| Compound | Symmetry | Case | Theory | Remark | Result |
|---|---|---|---|---|---|
| VSn | - | (10-11) film, about 8 Å thick | r²SCAN | - | density of states within about 0.2 eV of the Fermi energy 0.829 states/eV per atom |
| Ac<sub>2</sub>O<sub>3</sub> | P-3m1 | neutral missing oxygen atom (4-fold site), 30-atom cell, Ac-rich | HSE | doubtful: it includes the strain energy of another functional's geometry | formation energy E<sub>f</sub> 0.87 eV |
| CuNiTe | - | (001) thin film, about 12 Å thick (on the ordered crystal's own axes) | rVV10 | - | calculated energy gap 0.00 eV |
| Pd4Au4Ag | I4/mmm | (100) surface, 16.9 Å film | mBEEF | - | work function Φ 5.11 eV |
| Zr4InC2Se | P-6m2 | - | r2SCAN+SOC | - | density of states within about 0.4 eV of the Fermi energy 0.234 states/eV per atom |
| YScN2 | P2/m | - | r²SCAN | - | a 5.775 Å; lattice parameter b 3.327 Å; c lattice constant 8.144 Å |
| layered perovskite O<sub>4</sub>RuSr<sub>2</sub> | - | potassium dopant on a strontium site, 1 in 10 | GGA-PBEsol | - | substitution energy 2.79 eV |
| GePtSb | P2<sub>1</sub>/c | (0 0 1) facet, 11.7 Å film | HSEsol | - | density of states within about 0.2 eV of the Fermi energy 0.223 states/eV per atom |
| As<sub>5</sub>GaIn<sub>4</sub> | I-4m2 | (1 0 0) facet, 4.2 Å film | r²SCAN | - | γ<sub>surf</sub> 0.48 J/m² |
| Cu<sub>5</sub>Pd<sub>6</sub>Ta | - | (010) thin film, about 12 Å thick ({110} on the underlying tetragonal axes), with Ni for the outermost Cu | DFT-LDA | doubtful | work function Φ 5.10 eV |
| BaBiLa | I4/mmm | neutral native lanthanum interstitial, 30-atom cell | r²SCAN | - | maximum host-atom displacement 0.292 Å |
| I<sub>5</sub>KNa<sub>4</sub> | Immm | neutral antisite potassium on the sodium sublattice (site 1 of 2), 30-atom cell, from the pure elements | PET-OMat-S (machine-learned potential) | - | formation energy E<sub>f</sub> -0.33 eV |
| Ag<sub>2</sub>CaSr | Pmma | neutral missing calcium atom, 32-atom cell | r²SCAN | - | density of states within about 0.4 eV of the Fermi energy 0.531 states/eV per atom |
| Sb<sub>3</sub>Se<sub>8</sub>V | R-3m | atomically thin sheet, 2 layers | DFT-LDA | doubtful | density of states within about 0.2 eV of the Fermi energy 0.431 states/eV per atom; electron spin polarization in an energy window around E<sub>F</sub> 34.61 % |
| BaGaPd<sub>2</sub> | R-3m | (10-10) facet, 7.6 Å film | SevenNet-0 (machine-learned potential) | - | γ<sub>surf</sub> 0.79 J/m² |
| AgKSe | P4/nmm | (1 0 0) facet, 17.8 Å film | BLYP | - | ionization potential 3.42 eV |